DFT results

- N3SO2F (Cc): r²SCAN+rVV10 shortest N–N distance 1.12 Å, minimum S–O interatomic distance 1.42 Å, minimum S–F interatomic distance 1.56 Å
- Sr2IrPd3Sn4 (P-4m2): r²SCAN ε_2 at 0.5 eV excluding the intraband (Drude) term 41, ε_2 at 0.75 eV excluding the intraband (Drude) term 46, ε_2 at 1 eV excluding the intraband (Drude) term 41, ε_2 at 1.25 eV excluding the intraband (Drude) term 30, ε_2 at 1.5 eV excluding the intraband (Drude) term 20, ε_2 at 2 eV excluding the intraband (Drude) term 10
- Pd4CoSc5 (P4/mmm): r²SCAN avg. Bader vol. (Sc) 10.9 Å^3, avg. Bader vol. (Co) 21.5 Å^3, avg. Bader vol. (Pd) 24.6 Å^3
- Na2Rb2SiO4 (Pbca): r²SCAN + spin-orbit coupling spin-splitting energy ΔE (VB) 0.00 meV, spin-splitting parameter α of the valence band 0.00 eV Å, spin-orbit-induced spin splitting in the conduction band 0.00 meV, conduction band spin splitting parameter α_c 0.00 eV Å
- Zn2Pt2Ti (Cmmm): r²SCAN average QTAIM charge of Ti 1.44 e, average QTAIM charge of Pt -1.07 e, average QTAIM charge of Zn 0.35 e
- TaPbRbS4 (P21/m): r²SCAN+rVV10 energy above the hull (EAH) 18 meV atom⁻¹, cohesive energy of the solid 4.64 eV per atom, mass density 4.89 g/cm³, formation energy with SOC -1.084 eV per atom
- IrMoNbZr (F-43m), recoil-free γ-ray resonance absorption by iridium-193: r²SCAN δ(Ir) relative to metallic Ir 1.44 mm/s, Ir Mössbauer ΔE_Q 0.00 mm/s
- Bi5Sr8Cl (I-4): r²SCAN+rVV10 shifted to the HSE06 gap calculated E_onset − E_g 0.27 eV, photon energy hν at the 10 per micron onset of direct absorption 1.90 eV, direct contribution to the absorption coefficient at 589 nm 20 per μm, ideal solar cell efficiency for a 0.5 μm thick absorber with direct absorption only 24.5 %
- SrMg2Au3 (Cmcm): r²SCAN ε_2 at 3 eV excluding the intraband (Drude) term 6.3, ε_2 at 5 eV excluding the intraband (Drude) term 4.1
- Fe4Ti2HfAs4 (Pm): r²SCAN ρλ along the worst axis 85.9 ×10⁻¹⁶ Ω m²
- PaMg2Rb3Se6 (C2/m): r²SCAN+rVV10 formation energy from the elements -1.55 eV per atom
- Nb5Ge2Sb (I4/mcm): r²SCAN real dielectric function ε_1(633 nm) 0.56, ε_2 at 633 nm 18